two-dimensional CuInP2S6 monolayer of the CuInP2S6 type, nonpolar phase at the polar phase's lattice constants, under -4% biaxial strain by LDA (remark: not checked against measurements) → energy difference ΔE vs. the polar structure 57.18 meV per 10-atom cell